Calculated properties

Compound, Case, Method, Remark, "Gibbs energy of the fourth transition state relative to the separated reactants (2 H transfers, 25 °C) [kJ/mol]", "Gibbs energy of the fourth intermediate relative to the separated reactants (adduct, 25 °C) [kJ/mol]", "Gibbs energy of the fifth transition state relative to the separated reactants (Si-N breaks, 25 °C) [kJ/mol]", Gibbs energy of the product complex relative to the separated reactants (25 °C) [kJ/mol]
"Si(NH2)2F-NHSiH3 + 2 HF reaction in water (Si–N cleavage, silicon nitride cluster model)", "associative mechanism, 3 additional explicit waters, preformed etchant complex at 1 mol/L", ωB97M-V/SMD//B3LYP-D4, this method missed its lab check, -69.8, -87.2, -65.5, -146.9